Calculated properties

Q: What does rev-vdW-DF2 give for Sc(Me-amd)Cp2 adsorbed on Al/Sc-terminated Al3Sc(111) precovered with 2.0 Me-amd per nm² (2.03 nm² cell, Me-amd: N,N'-dimethylacetamidinate)?
A: The longest Sc-N bond length in the adsorbate is 2.19 Å, the longest C-N bond length in the adsorbate is 1.44 Å, the longest Sc-C bond length in the adsorbate is 2.60 Å and the max. C-C bond length (adsorbate) is 1.51 Å.